Computed values

| compound | symmetry | case | functional | remark | formation energy [eV per atom] | expt. |
|---|---|---|---|---|---|---|
| CIn2S | R3m | - | PBE | - | 0.2 | - |
| ordered ZnS0.25Se0.25Te0.5 | Cm | - | PBEsol | - | -0.5 | - |
| CoSn intermetallic | Pm-3m | - | PET-OMat-S (machine-learned potential) | - | 0.1 | CoSn (P6/mmm): formation enthalpy -7 kcal/mol (298 K) |
| NiMo intermetallic | P2/m | - | WC | - | 0.1 | - |
| niobium titanium silicide NbTiSi2 | Cmmm | - | PBE | - | -0.4 | - |
| Au3Ag2Cu2In2 | P3m1 | - | PBEsol | - | -0.1 | - |
| ordered ScGa0.5Al0.5O3 | R3 | - | r²SCAN | - | -3.2 | - |
| yttrium hafnium titanium oxide Y2HfTiO7 | C2/m | C2/m site ordering, fraction of unlike pairs = 100% | WC | doubtful: it includes the strain energy of another functional's geometry | -3.5 | - |
| Hf2FePt3 | R-3m | - | MACE-MPA-0 (machine-learned potential) | - | -0.7 | - |
| Br3Cs2F3Pb2 | Pmm2 | - | revPBE | doubtful: it includes the strain energy of another functional's geometry | -2.0 | - |
| Mo3AlC2 | P63/mmc | - | r²SCAN+rVV10 | doubtful: it includes the strain energy of another functional's geometry | -0.1 | - |
| RuNi2Al6 intermetallic | P-3m1 | - | LDA | - | -0.4 | - |
| V6Pd7Ga16 intermetallic | Fm-3m | - | PBE | - | -0.3 | - |
| Ge2ScTaTe2 | P4mm | - | r²SCAN | doubtful: it includes the strain energy of another functional's geometry | -0.5 | - |
| InBN2 | Amm2 | - | r²SCAN | doubtful: it includes the strain energy of another functional's geometry | 0.1 | - |
| TiCoNiGa intermetallic | P4mm | - | r²SCAN | doubtful: it includes the strain energy of another functional's geometry | -0.4 | - |
| hafnium zirconium niobium nitride Hf2ZrNbN4 | P-6m2 | - | PET-MAD-S 1.6 (machine-learned potential) | - | -1.8 | - |
| Ag2Cu3AuSn2 intermetallic | Pm | - | PBEsol | - | 0.0 | - |
| A15 Nb3Ga | Pm-3n | - | TPSS | doubtful: it includes the strain energy of another functional's geometry | -0.2 | - |
| yttrium scandium aluminum nitride YScAlN3 | Imm2 | - | PET-OMat-S (machine-learned potential) | - | -1.5 | - |
| GeInS4Sb | I-4m2 | - | MACE-MPA-0 (machine-learned potential) | - | -0.2 | - |
| hafnium vanadium nitride HfVN2 | P-6m2 | - | r²SCAN | doubtful: it includes the strain energy of another functional's geometry | -1.5 | - |
| rock-salt AgCl | Fm-3m | starting from the P21/m structure | MACE-MPA-0+D3(BJ) (machine-learned potential) | - | -0.6 | formation enthalpy -127.07 kJ/mol, or -0.65849 eV/atom (298.15 K) |
| lithium iron zinc arsenide LiFe2ZnAs2 | P4mm | - | PBE | - | -0.3 | - |
| lanthanum chromium antimonide LaCrSb3 | Pbcm | - | PBE | - | -0.5 | - |
| ordered In0.25Ga0.25Al0.5N | Pm | - | PBE | doubtful: it includes the strain energy of another functional's geometry | -0.8 | - |
| iron oxide Fe2O3 | R-3c | - | PBEsol | - | -1.3 | Fe2O3 (haematite, R-3c): formation enthalpy -824.2 kJ/mol (298.15 K) |
| Mn3Fe3Pb2 intermetallic | P-6m2 | - | PBEsol | - | 0.3 | - |
| CuPt-ordered InP0.5As0.5 | - | - | LDA | - | -0.2 | - |
| calcium zinc phosphide CaZn2P2 | P-3m1 | - | PBEsol | - | -0.7 | - |
| barium zirconium lead oxide Ba2ZrPbO6 | Fm-3m | - | PBEsol | - | -2.6 | - |
| barium bismuth niobium oxide Ba2BiNbO6 | Pmm2 | - | PBE | doubtful: it includes the strain energy of another functional's geometry | -2.3 | - |